Computed values

SiO2 on (001)-oriented Si, Si dangling bond (backed by three Si, a centre of the Pb family) near the interface, 0.9 Å into the Si from interface 1, total charge 0, reaction: Si-F + H2O → Si-OH + HF by HSE06 (remark: one path at one site in one model; the reactants have a lower arrangement; not checked against measurements) → forward barrier 0.86 eV
Cr on W's site in free-standing monolayer 2H-WTe2 by r2SCAN+rVV10 → most stable charge with Fermi level in mid gap 0.00 e
AlRh (Pm-3m), Zn diffusion by exchange with a vacancy, on Al's site, paired with a vacancy of Al by r2SCAN (remark: not checked against measurements; activation energies built on it missed their lab check) → migration barrier (in all three dimensions) 2.17 eV, top of the highest hop in which the guest moves (above the lowest guest-vacancy pair) 1.94 eV
In-Ga-O in the amorphous phase (In:Ga at. ratio 1:2), In atom (neighbours O at 2.04, 2.05, 2.08 and 2.13 Å; nearest metal Ga at 3.12 Å; 5.6 Å from the defect) at an O vacancy (charge +1; the missing O was bonded to 1 In and 2 Ga; nearest metals Ga at 2.0 Å, In at 2.0 Å, Ga at 2.5 Å, Ga at 3.0 Å and Ga at 3.4 Å) by LAK on r2SCAN geometries (remark: not checked against measurements; a learned potential made the glass; the isotropic part lacks core polarization; this form is never the stable one in HSE06) → isotropic ¹¹⁵In hyperfine coupling 71.1 MHz, principal ¹¹⁵In hyperfine value (smallest in size) 69.4 MHz, principal ¹¹⁵In hyperfine value (middle in size) 69.7 MHz, principal ¹¹⁵In hyperfine value (largest in size) 74.4 MHz
m-HfO2, C–Si complex (C_{O}–Si_{Hf}), on the O site with 4 Hf neighbours at a mean 2.20 Å, net spin 0 μB at charge +2 and 1 μB at charge +1, in a metastable form at charge +2 by DD-r2SCAN (remark: it has rearranged away from the named sites; one charge is never the lowest (negative U); such barriers missed their lab check, and real ones can be far lower) → classical capture barrier from the configuration-coordinate curves (electron capture at charge +2) 1.54 eV, Marcus capture barrier (electron capture at charge +2) 1.26 eV
TaN (P-6m2), free-standing 0.72 nm thick (0001) film, 5 atomic layers, both faces Ta-terminated, with 6.7 F atoms/nm² adsorbed in an ordered layer on the top face by RPBE on rescaled r2SCAN geometries (remark: this method missed its lab check on elements' work functions) → work function (mean of the top and bottom faces) 4.66 eV
Sn diffusion along the coincidence interface of Cu(111) with C-terminated 3C-SiC(-1-1-1), matched at 13:9 surface cells, rotated by 13.9°, SiC strained by -1.4% and -1.4% by r2SCAN (remark: this method missed its lab check; an idealized interface) → activation energy including any defect formation (along [-101]) 1.61 eV, activation energy including any defect formation (along [1-21]) 1.61 eV, activation energy in the easiest direction minus the bulk's -0.06 eV, activation energy in the easiest direction minus the bulk's, plus the segregation energy -0.36 eV
cluster of 4 zinc atoms on the molybdenum (110) surface with half a monolayer of oxygen ordered (2×1) in threefold hollow sites by r2SCAN+rVV10 (remark: this method missed its lab check; reactions weren't searched for, so a lower one may exist) → energy of a form that breaks surface bonds, relative to the lowest intact form -0.60 eV
gaseous HfF4(thf), name: tetrafluoro(tetrahydrofuran)hafnium by binary-encounter-Bethe (BEB) theory on G0W0 levels//ωB97X-D3(BJ) (remark: not checked against measurements) → electron-impact ionization rate coefficient (Maxwellian electrons, kT = 2 eV) 1.2e-16 m³/s, electron-impact ionization rate coefficient (Maxwellian electrons, kT = 3 eV) 1.6e-15 m³/s, electron-impact ionization rate coefficient (Maxwellian electrons, kT = 5 eV) 1.5e-14 m³/s, electron-impact ionization rate coefficient (Maxwellian electrons, kT = 10 eV) 1e-13 m³/s
Si-I, Au–S complex (Au_{Si}–S_{Si}), charge +1, spin 1, about C3v symmetry, nucleus: Si with 3 Si at 2.33 to 2.34 Å and 1 Au at 2.40 Å, 2.4 Å from the atom with the most spin, mean of 3 alike by r2SCAN on HSE06 geometries (remark: the ground state is unsure; the isotropic part lacks core polarization) → isotropic ²⁹Si hyperfine coupling a -50.3 MHz, axial ²⁹Si hyperfine coupling b (A∥ = a + 2b) -14.4 MHz
near-interfacial oxygen vacancy in the Al2O3/Ge(001) system, 6.0 Å into the amorphous Al2O3 from interface 2, the lower (001) face of Ge against Al2O3, at a site bonded to 3 Al, Fermi level at the VBM of Ge, against O2 molecules by HSE06 (remark: one site in one model; not checked against measurements) → formation energy (charge 0) 6.55 eV
alpha-Al2O3 (R-3c), Ta interstitial (Ta_{i}), charge -1, spin 1, about C1 symmetry by DD-PBE0 on HSE06 geometries (remark: this charge is never the stable one; the ground state is unsure) → net spin on all the Al atoms 0.27 electrons, net spin on all the O atoms 0.49 electrons, net spin on all the Ta atoms 1.24 electrons
adsorbed niobium cluster of 5 atoms on single-layer MoTe2, unreacted with the surface by rev-vdW-DF2 (remark: the same calculation in r2SCAN+rVV10 missed its lab check; the flat form isn't level) → energy of the heaped or upright form less the flat-lying form -1.44 eV
acid hydrolysis of the In–P bond in the InP cluster model In(OH)2(H2O)-PH2 by aqueous H3O⁺, 1 further explicit water, etchant at 1 mol/L, hydrolysis by ωB97M-V/SMD//B3LYP-D4 (remark: this method missed its lab check; includes the metal's uptake of water; the metal may hold too few waters; with so few waters the separated reactants lie too high, so the etchant seems too reactive) → electronic energy of the reactant complex relative to the separated reactants -107.3 kJ/mol, electronic energy of the first transition state relative to the separated reactants (2 H transfers) 1.1 kJ/mol, electronic energy of the intermediate relative to the separated reactants (with the bond whole and no new group other than water on the metal) -70.2 kJ/mol, electronic energy of the second transition state relative to the separated reactants (In-P breaks) -56.5 kJ/mol, electronic energy of the product complex relative to the separated reactants -58.2 kJ/mol
elementary step cyclo[C(CH3)(NCH3)N(CH3)SiH]* → SiHN(C(CH3)(NCH3))(CH3)* on the Ni(111) surface by r2SCAN+rVV10//rev-vdW-DF2 (remark: the same calculation in rev-vdW-DF2 missed its lab check) → activation barrier from the adsorbed reactant 0.32 eV
(111) facet of In2O3 in the bixbyite structure, hydroxylated to 3.4 bridging OH per nm², surface O atom (bonded to H and 3 In; 0.8 Å below the adsorbate-free surface's top heavy atom) beside reacted acetic acid (split into C2H3O2 (on In) and H (on O)), coverage 0.56 per nm² by PBEsol ΔSCF on r2SCAN+rVV10 geometries (remark: other products may be lower) → core-level O 1s binding energy (from the vacuum level of the adsorbate-free surface, calibrated to one measured line) 536.54 eV, core-level O 1s binding-energy shift (relative to the substrate's own line) 2.49 eV
GaN(0001) with every outermost Ga singly capped (OH:H2O = 3:1), after adsorptive uptake of 5.7 HCl nm⁻², 1.05 nm² cell by r2SCAN+rVV10 (remark: a rebuilt layer, which a real surface needn't reach; the polar slab has an unscreened field; the starting surface has a lower form) → mean Bader charge before the modification (lifted surface N bonded to 2 H of the added atoms) -1.66 e, mean Bader charge after the modification (lifted surface N bonded to 2 H of the added atoms) -1.20 e, mean length of the intact back bonds to Ga before the modification (lifted surface N bonded to 2 H of the added atoms) 1.945 Å, mean length of the intact back bonds to Ga after the modification (lifted surface N bonded to 2 H of the added atoms) 2.020 Å
CaF2 (Fm-3m), Rh-for-Ca substitution (Rh_{Ca}) by r2SCAN with HSE06 band edges (remark: less sure for a partly filled d or f shell; an unsure finite-size correction; a charge may not be stable; the host's gap may be too narrow) → transition level above valence band (-2/-3) 8.35 eV, transition level below conduction band (-2/-3) 1.10 eV
GaP (F-43m), P primary knock-on atom (PKA), bonded to 4 Ga, 144-atom cell at 0 K, kicked about 3° off [-1-1-1], 3° from pointing at a bonded neighbour, on a line that passes 0.1 Å from the Ga atom 2.4 Å ahead, one trajectory after a recoil of 14.3 eV by r2SCAN molecular dynamics (remark: the pseudopotentials are a few % off in the closest collision) → kinetic energy of the struck atom (at 39.36 fs) 3.72 eV, kinetic energy of the struck atom (at 59.81 fs) 2.51 eV, kinetic energy of the struck atom (at 89.65 fs) 0.10 eV, kinetic energy of the struck atom (at 131.03 fs) 2.41 eV, kinetic energy of the struck atom (at 193.48 fs) 0.07 eV, kinetic energy of the struck atom (at 293.54 fs) 0.06 eV
decomposition of adsorbed CH2CCCCH to adsorbed CH2CCC and adsorbed CH on Co/Si-terminated CoSi2(110) by harmonic transition-state theory on optB88-vdW//rev-vdW-DF2 (remark: the same calculation in rev-vdW-DF2 missed its lab check on barriers; the surface itself rearranges) → log10 of the forward rate constant in s⁻¹ (200 °C) 1.7, log10 of the forward rate constant in s⁻¹ (300 °C) 3.8, log10 of the forward rate constant in s⁻¹ (400 °C) 5.3, log10 of the backward rate constant in s⁻¹ (300 °C, per site at unit coverages) 4.7
gas-phase silylation reaction Co(CH2CHCH2)(CO)3 + Si2Cl6 → Co(SiCl3)(CO)3 + SiCl3CH2CHCH2 by ωB97M-V//ωB97X-D3(BJ) (remark: not checked against measurements; part of the path wasn't followed, so the barrier may be higher) → activation enthalpy at 298 K (from separated reactants, singlet path) 147.6 kJ/mol
C-type O3Y2, Ge–Hf complex (Ge_{Y}–Hf_{Y}), charge -1, spin 1/2, on the Y site with 6 O at a mean 2.28 Å and the Y site with 6 O at a mean 2.28 Å, about C1 symmetry, nucleus: O with 3 Y at 2.14 to 2.21 Å, 3.39 Å from the atom with the most spin by DD-PBE0 on HSE06 geometries → isotropic ¹⁷O hyperfine coupling a -12.0 MHz, axial ¹⁷O hyperfine coupling b (A∥ = a + 2b) -2.04 MHz, net spin on the atom (in its Voronoi cell) 0.026 electrons
4H-CSi, B–S complex (B_{Si}–S_{C}), 4H polytype, charge 0, spin 1/2, on the hexagonal site of C and the hexagonal site of Si, about Cs symmetry, nucleus: Si with 4 C at 1.88 to 1.89 Å, 5.65 Å from the atom with the most spin by PBEsol on HSE06 geometries (remark: the cell is far too small for this state; sensitive to the k-mesh; rough, as it's sensitive to the k-mesh; the isotropic part lacks core polarization) → isotropic ²⁹Si hyperfine coupling a -31.7 MHz, axial ²⁹Si hyperfine coupling b (A∥ = a + 2b) -0.87 MHz
β-ZrF4(100), ligand transfer F* + SiCl(CH3)3 → Cl* + SiF(CH3)3, which hands Cl to a top Zr atom (originally bonded to 6 F), 1.54 nm² cell by HSE06-D3(BJ)//r2SCAN+rVV10 (remark: r2SCAN+rVV10 missed its lab check on barriers; a lower path may exist; a more strongly bound state lies off this path) → overall barrier (largest rise from any state to a later one, desorption included) 1.03 eV
InP (P63mc), wurtzite structure, in shear on (0001) along [2-1-10], other stresses relaxed by r2SCAN → true shear stress (at 21% shear strain) 4.93 GPa, true shear stress (at 24.5% shear strain) 5.37 GPa, true shear stress (at 28% shear strain) 5.63 GPa, true shear stress (at 31.5% shear strain) 5.64 GPa, true shear stress (at 33.2% shear strain) 5.59 GPa, true shear stress (at 35% shear strain) 5.39 GPa
wurtzite-structure ZnO with 12.5% cation-site occupancy by yttrium and 6.25% charge-compensating metal-site vacancies, stress-free, one quasi-random Zn39Y6O48 cell by LDA (remark: the same calculation in HSE06 missed its lab check) → computed band gap (counting any defect levels) 0.89 eV
reaction Co(EtCp)2* + O* → Co(EtCp)* + cyclo[C(CH2CH3)(O)CHCHCHCH]* on Co(0001) by RPBE//rev-vdW-DF2 (remark: the program warned about an electronic state; the path may rise further; only an estimate, as no saddle converged) → activation barrier from the separately adsorbed reactants 2.46 eV
AlRu (Pm-3m), Be diffusion by exchange with a vacancy, on Al's site, paired with a vacancy of Al by optB86b-vdW on r2SCAN geometries (remark: not checked against measurements; the vacancy wasn't relaxed in its final electronic state; in the lowest pair an atom of Ru has filled the Al vacancy and left its own site empty) → solute-vacancy binding energy (positive if they attract) 0.06 eV
a-InGaZnO (In:Ga:Zn = 4:1:1), Zn atom (bonded to 5 O; to 4 O without the defect; 3.95 Å from the defect) at an O vacancy holding one H (charge +1; as H on metal; the missing O was bonded to 2 In, 1 Ga and 1 Zn; nearest metals Ga at 1.9 Å, In at 2.3 Å, Zn at 2.5 Å, In at 2.7 Å and In at 3.9 Å) by HSE06 on r2SCAN geometries (remark: such values missed their lab check; a learned potential made the glass) → quadrupole coupling C_Q of ⁶⁷Zn 15.7 MHz
amorphous In-Ga oxide (In:Ga = 1:5), O atom (bonded to 1 In and 2 Ga; 3.27 Å from the defect) at an O vacancy holding one H (charge -1; as H on metal; the missing O was bonded to 1 In and 2 Ga; nearest metals In at 1.8 Å, Ga at 2.0 Å, Ga at 2.2 Å, Ga at 3.3 Å and Ga at 3.5 Å) by r2SCAN (remark: such values missed their lab check; a learned potential made the glass; metals trap two of the electrons, and in HSE06 such forms are almost never as stable as charge +1) → quadrupole coupling C_Q of ¹⁷O -2.71 MHz, field-gradient asymmetry η 0.58
amorphous In-Zn oxide (In:Zn = 2:1), In atom (bonded to 5 O; 3.12 Å from the defect) at interstitial H (charge +1; as a hydroxyl; nearest metals Zn at 2.4 Å, Zn at 2.5 Å, Zn at 2.5 Å, In at 2.8 Å and Zn at 2.9 Å) by HSE06 on r2SCAN geometries (remark: such values missed their lab check, which had only other elements; a learned potential made the glass) → quadrupole coupling C_Q of ¹¹⁵In 203 MHz
Ga-Zn-O in the amorphous phase (Ga:Zn at. ratio 1:1), O atom (bonded to 1 Ga and 2 Zn; 3.98 Å from the defect) at an O vacancy (charge +2; the missing O was bonded to 2 Ga and 1 Zn; nearest metals Ga at 1.8 Å, Zn at 2.5 Å, Ga at 2.6 Å, Ga at 2.7 Å and Ga at 3.4 Å) by r2SCAN (remark: not checked against measurements; a learned potential made the glass; includes a lasting rearrangement of the glass; without the cell's charged background, about 0.2 eV higher per unit of positive charge; with the core hole its sign may differ) → initial-state O 1s binding-energy shift (relative to its element's mean in the defect-free film) -0.35 eV, initial-state O 1s binding-energy shift (relative to the same atom without the defect) 0.05 eV